First-principles data

Task: estimate the PET-MAD-S 1.6 (machine-learned potential) result for a neutral Te vacancy (next to 3 Cd and 3 Mg) in ordered Cd0.2Mg0.8Se0.2Te0.8 (No. 166) (30-atom cell, from the pure elements).
Answer: formation energy 2.24 eV

Q: What does PBE give for the (100) Ni4TiW surface (No. 12) (3.9 Å film)?
A: The density of states within about 0.2 eV of the Fermi level is 1.371 states/eV per atom.

Task: estimate the PBEsol result for the (001) CsO4Se surface (No. 141) (10.9 Å film).
Answer: work function 7.45 eV

Task: estimate the PBE result for the (001) Ni surface (5.3 Å film).
Answer: net magnetic moment 0.71 μB per atom